Calculated properties

cadmium zinc telluride CdZnTe2 (#156), lithium substituting for zinc by DD-RSH-CAM => transition level above valence band (0/-1) 0.08 eV, transition level below conduction band (0/-1) 2.06 eV
chalcopyrite silver aluminum sulfide (#122), nitrogen substituting for sulfur by r2SCAN with HSE06 band edges (remark: further charges may be stable) => transition level above valence band (0/-1) 0.95 eV, transition level below conduction band (0/-1) 2.20 eV
Ga8As7P (F-43m), C on As's site, site 4a at 0 0 0 by r2SCAN with HSE06 band edges => transition level above valence band (0/-1) 0.03 eV, transition level below conduction band (0/-1) 1.46 eV
GeSiS4 (#82), aluminum substituting for silicon by DD-RSH-CAM (remark: further charges may be stable) => transition level above valence band (+1/-1) 0.97 eV, transition level below conduction band (+1/-1) 3.37 eV